PBEsol on HSE06 geometries run on monoclinic Ga2O3, complex formed by Sn incorporated on the Ga sublattice and C incorporated on the O sublattice, charge 0, spin 1/2, on the Ga site with 6 O at a mean 2.00 Å and the O site with 3 Ga at a mean 1.87 Å, about Cs symmetry, nucleus: O with 4 Ga at 1.89 to 2.09 Å, 2.98 Å from the atom with the most spin, mean of 2 alike (remark: this charge is never the stable one) finished: a_iso(¹⁷O) = -4.35 MHz, ¹⁷O anisotropic hfi parameter (A∥ − a)/2 = -1.47 MHz, ¹⁷O quadrupolar coupling constant C_Q = -1.61 MHz, net unpaired spin inside the atomic Voronoi polyhedron = 0.008 electrons